Calculated properties

compound, system, functional, remark, nuclear quadrupole interaction constant C_Q(¹¹⁵In) [MHz]
low-density amorphous InGaZnO4 (5.53 g/cm³), "In atom (bonded to 5 O; to 6 O without the defect; 2.61 Å from the defect) at an O vacancy (charge 0; the missing O was bonded to 2 In, 1 Ga and 1 Zn; nearest metals Zn at 1.5 Å, Ga at 1.6 Å, In at 2.3 Å, In at 2.6 Å and Zn at 3.8 Å)", LAK on r2SCAN geometries, "such values missed their lab check, which had only other elements; a learned potential made the glass", -199